Calculated properties

crystal & symmetry & method & result \\
\hline
Pb$_{3}$CdTeS$_{3}$ & Pmmm, no. 47 & r2SCAN+rVV10+SOC & mean atomic volume 26.8 Å3/atom \\
GeSiCSn & P3m1, no. 156 & LAK & mean density of states in a window of roughly ±0.2 eV centred on E$_{F}$ 0.021 states/eV per atom \\